First-principles data

| formula | case | theory | remark | transition level above valence band of Al0.25Ga0.75N (0/-2) [eV] |
|---|---|---|---|---|
| N dangling bond backed by two Si and one Ga, with the N replaced by O, near the Si3N4/polar Al0.25Ga0.75N interfaces | 1.4 Å into the amorphous Si3N4 from interface 1, the metal face, (0001), of Al0.25Ga0.75N against Si3N4 | TASK | one site in one model; the defect moves or rebonds away from this site; its depth differs with its charge; the same calculation in HSE06 missed its lab check | 3.50 |